Computed values

TiMoN₂ (#194) | PET-OMat-S (machine-learned potential) (remark: without LO-TO splitting) | highest phonon wavenumber at q = 0 (without LO–TO splitting) 604 1/cm